| Compound | Symmetry | Functional | Remark | Result |
|---|---|---|---|---|
| B$_4$MnTa | No. 160 | PBE | - | calculated band-gap energy 0.00 eV |
| B$_4$Co$_2$FeNi | No. 6 | PBEsol | doubtful: the average over energy may be far from the value at the Fermi level itself, and can even change the other way | average DOS within approximately ±0.2 eV of the Fermi level 0.219 states/eV per atom |